Simulation summary

Crystal; Case; Theory; ¹³C isotropic hyperfine parameter a_iso [MHz]; Dipolar part of the ¹³C hyperfine interaction, (A∥ − A_iso)/2 [MHz]; Integrated spin magnetization in the atom's Voronoi volume [electrons]
4H-silicon carbide; scandium-oxygen pair (Sc_{Si}–O_{i}), 4H polytype, charge 0, spin 1/2, on the quasi-cubic site of Si, about Cs symmetry, nucleus: C with 1 O at 1.36 Å, 2 Si at 1.83 Å and 1 Sc at 2.42 Å, with the most spin; PBEsol on HSE06 geometries; 45.2; 50.4; 0.510